Vac_{Ag} (q = 0) (site 2 of 2) in AgSAsO [#4] (relative to the pure elements, supercell of 32 atoms) was studied in PET-OMAD-S (machine-learned potential), where its formation enthalpy equals 0.53 eV.

Within MACE-MPA-0 (machine-learned potential), Sc6CuTeSe [#174] is found to have a speed of sound (shear waves, polycrystal) of 2.727 km s⁻¹ and a Debye temperature derived from elastic moduli of 328.1 K.